First-principles data

GGA-PBEsol predicts that TaNbAl6 (C2/m) has a density of electronic states g(E) within roughly 0.2 eV on either side of the Fermi level of 0.140 states/eV per atom.
rigid-ion Morse (force field) predicts that BaSrZr2O6 (R3m) (remark: doubtful; without LO-TO splitting) has a highest optical phonon frequency at Γ of 958 1/cm.
GGA-PBE gives WTiO4 (Pmn2_1) a heat of formation of -2.41 eV atom⁻¹.
r²SCAN gives wurtzite MgSe a modulus of rigidity (Hill average) of 17.46 GPa, a VRH-averaged elastic modulus E of 46.96 GPa, an elastic tensor component C11 of 75.69 GPa, an elastic tensor component C12 of 42.03 GPa and an elastic tensor component C13 of 35.35 GPa.
LDA predicts that HfSeTe (P3m1) has a volume per atom of 25.7 A^3/atom.
GGA-PBEsol gives IrNi2Cu2 (I4/mmm) a calculated band gap E_g of 0.00 eV.
GGA-PBEsol predicts that Ca2Sc2CAs2 (P-6m2) (+1.2% strain applied along the [0001] axis) has a strain energy per atom of 0.885 meV atom⁻¹ and an axial stress under uniaxial loading (tensile positive) of 0.906 GPa.
r²SCAN predicts that Cd2SeTe (P3m1) has a volume per atom of 31.8 A^3/atom.
LDA gives alpha-VSO5 (spin polarisation off) (remark: doubtful: it includes the strain energy of another functional's geometry) a relative energy vs. FM start of 305.5 meV per V atom.
GGA-PBE predicts that Cu2InGaO4 (Pnnm) (-1% biaxial strain in the (100) plane) has a strain energy per atom of 2.476 meV atom⁻¹ and an average in-plane stress (tensile positive) of -2.965 GPa.
GGA-PBE gives GeSn5N8 (Pm) (remark: without LO-TO splitting) a highest optical phonon frequency at Γ of 779 1/cm.
GGA-PBE gives HfZr3O8 (P-4m2) (+2.4% strain applied along the [110] axis) a strain energy per atom of 7.785 meV atom⁻¹ and an axial stress under uniaxial loading (tensile positive) of 9.217 GPa.
LDA gives InGaAl2O6 (R3) (-3% strain applied along the [11-20] axis) a conduction-band effective mass of 0.32 m0.
GGA-PBEsol predicts that rutile WO2 (P42/mnm) has a lowest zone-center optical phonon frequency (negative if imaginary) of 135.9 1/cm.
GGA-PBEsol predicts that a two-dimensional (2D) nanosheet of SnPtSe2S2 (both in-plane lattice constants changed by +3%) has a calculated band gap E_g of 0.90 eV.
GGA-PBEsol predicts that IrO2 (Pa-3) (+2% biaxial strain in the (111) plane) has a unit-cell edge length a of 4.904 Å, a calculated density of 12.64 g cm⁻³, a mean nearest-neighbour (NN) spacing of 1.994 Å, a shortest center-to-vertex distance in the Ir coordination polyhedron of 1.984 Å, a longest Ir bond length in the first coordination shell of 2.028 Å and a perpendicular strain ε_⊥ along the (111) normal of -1.482 %. When unstrained IrO2 (tetragonal, P42/mnm) is measured, the density is 11.66 g/cm³.